Calculated properties

## a single Cu adatom on Al(110)
GGA-PBEsol results
remark: the same calculation in r2SCAN+rVV10 missed its lab check on barriers; the adatom is metastable, as it's lower once it enters or rearranges the surface
E_d (hopping, easiest direction): 0.527 eV
E_a for hopping along the second-fastest diffusion direction: 1.204 eV
surface exchange barrier: 0.446 eV

## antipolar Pbca phase of Hf0.5Zr0.5O2 with 3.12% cation-site Gd and 1.56% anion-site F substitution, 0 GPa, Zr16Hf15GdO63F quasirandom supercell, single configuration
LDA results
remark: not checked against measurements
shortest cell edge in the pseudocubic setting: 4.981 Å
intermediate edge length of the pseudocubic cell: 5.032 Å
maximum pseudocubic lattice parameter: 5.203 Å

## an isolated pair of neutral Sr and Tl atoms, lowest electronic state found, positive if the Tl end is positive
scalar-relativistic r2SCAN results
permanent dipole moment (PDM) at R = 0.8 Å: -5.82 D
permanent dipole moment (PDM) at R = 0.9 Å: -5.77 D
permanent dipole moment (PDM) at R = 1 Å: -6.12 D
permanent dipole moment (PDM) at R = 1.1 Å: -6.67 D
permanent dipole moment (PDM) at R = 1.2 Å: -7.27 D
permanent dipole moment (PDM) at R = 1.3 Å: -7.80 D

## gaseous MnO3⁻, singlet, anion of: manganese trioxide
B2GP-PLYP-D3(BJ)//ωB97X-D3(BJ) results
S–T gap E_triplet − E_singlet (without ZPVE): 2.47 eV

## the aqueous cleavage of the Si-O bond of Si(CH3)2(OH)-OSiH3 (a cluster model of a low-k organosilicate) by acid hydrolysis with H3O⁺, 3 further explicit waters, etchant at 1 mol/L, associative path
ωB97M-V/C-PCM//B3LYP-D4 results
remark: this method missed its lab check; probably too high, as the hydronium must stay beside the bond
relative Gibbs energy of the pre-reactive complex (25 °C, separated reactants as zero): 35.3 kJ/mol
free energy of TS1 (Si–O formation with H transfer) relative to the isolated reactants at 25 °C: 99.6 kJ/mol
Gibbs free energy of the intermediate (adduct) relative to the separated reactants at 25 °C: 87.8 kJ/mol
G_rel of transition state 2 (H transfer and Si–O bond rupture, 25 °C, zero at the isolated reactants): 98.2 kJ/mol
ΔG(separated reactants → product complex) at 25 °C: 50.2 kJ/mol

## Cu at the Σ19 (116)[1-10] symmetric tilt grain boundary in bcc Mo, most stable interstitial site, one solute atom per 0.61 nm²
r²SCAN results
remark: this method missed its lab check
ΔE_seg (bulk Mo substitutional reference, negative = exothermic segregation): -0.81 eV

## WBr5 on the (110) surface of tungsten
optB88-vdW//rev-vdW-DF2 results
remark: the same calculation in rev-vdW-DF2 missed its lab check; some starts fell apart, so it may be short-lived
adsorption energy (negative values indicate binding): -5.93 eV
formation energy relative to W(s), HBr(g) and H2(g): -7.24 eV

## amorphous In-Ga-Zn oxide (In:Ga:Zn = 2:1:2), Zn atom (bonded to 4 O at 1.87 to 2.12 Å), defect-free, quenched sample 2
HSE06 on r2SCAN geometries results
remark: such values missed their lab check; a learned potential made the glass; the sign means little, as η is near 1
zinc-67 quadrupolar coupling C_Q: -34.8 MHz

## wurtzite Ga0.75Sc0.25N containing 8.33 at.% boron relative to total cations, 0 GPa, Ga32Sc12B4N48 quasirandom supercell, single configuration
r2SCAN+rVV10 results
remark: this method missed its lab check
electronic dielectric constant in the basal plane: 5.68
out-of-plane optical dielectric constant (parallel to c): 5.85

## transition state in the aqueous cleavage of the Si-Cl bond of Si(OH)3-Cl by HF, 3 further explicit waters, etchant at 1 mol/L, direct path with no adduct; at this point: Si-F forms, Si-Cl breaks and 2 H transfers
B3LYP-D4/C-PCM results
Si–Cl distance to the leaving group: 2.151 Å
imaginary frequency magnitude: 270 cm-1
d(Si–F) of the forming bond: 2.237 Å
angle θ between the incipient bond and the bond to the leaving group (LG): 176 deg

## m-HfO2(001)/a-SiO2 heterostructure, O vacancy (charge -1; spin moment 1 μB; 1.5 Å into the monoclinic HfO2 from the interface; nearest its centre are Hf at 1.9 Å, Hf at 2.1 Å and Hf at 2.3 Å) in a stack
PBEsol on HSE06 geometries results
remark: atoms' shifts narrowly missed their lab check; one small model of the interface
defect-induced O 1s XPS binding energy shift in the initial-state approximation for the one atom of the higher-valued of 2 types located 3.6 Å from the center of the defect: -0.26 eV
initial-state Hf 4f XPS shift produced by the defect at a single atomic site 3.9 Å from its center: -0.22 eV

## vacancy-compensated Ca-doped Pca2₁ HfO2, Ca on 6.25% of cation sites and vacancies on 3.12% of O sites, no applied stress, one quasirandom Hf30Ca2O62 supercell, lowest-energy route found for polarity inversion of 32 f.u., path unconstrained
LDA results
remark: not checked against measurements
ΔE_sw (switching barrier): 26.5 meV per formula unit

## polar dissociation of an isolated GeH2F2 molecule to GeHF2⁺ and H⁻ by electron impact
CCSD(T)//ωB97X-D3(BJ) results
remark: not checked against measurements
E_th (thermochemical, 0 K): 11.82 eV

## gaseous SeO2Cl, name: chlorodioxoselenium
B2GP-PLYP-D3(BJ)//ωB97X-D3(BJ) results
AEA: 4.54 eV

## the reaction SiI3OCH(CH2N(CH3)2)(CH3)* → SiI2OCH(CH2N(CH3)2)(CH3)* + I* on Si-terminated NiSi2(111)
RPBE//rev-vdW-DF2 results
remark: the reactant is unbound in this method, so this means little
activation energy (E_a) relative to the adsorbed reactant state: 0.28 eV

## clean NiSi(010) slab (Miller indices referred to the Pnma cell with b shortest), O atom (bonded to C, and to Si of the surface) of intact adsorbed acetic acid, adsorbate coverage of 0.89 per nm²
PBEsol ΔSCF on r2SCAN+rVV10 geometries results
remark: not checked against measurements; the thin slab distorts; the surface is metastable, as it has a lower form; at best metastable, as a reacted form is lower
BE(O 1s) + Φ(adsorbate-free surface) − BE(O 1s, O bonded to C in AcOH gas): -1.78 eV